| Formula | Space group | Theory | ΔHf [eV atom⁻¹] |
|---|---|---|---|
| chalcopyrite NaPN₂ | - | HSE06 | -0.70 |
| LaLu3S4 | I4/mmm | r2SCAN | -2.09 |
| RbPbBiF₆ | P3 | r2SCAN | -2.69 |
| La₃NiSb₄Te₂ | P4/nmm | r2SCAN | -1.23 |